Compound, Space group, Method, Remark, Highest optical phonon frequency at Γ [1/cm]
FeCrTa2, "P4/mmm, tetragonal", r²SCAN, without LO-TO splitting, 296
InGa4Al2Sb7, R3m, PET-OMat-S (machine-learned potential), without LO-TO splitting, 311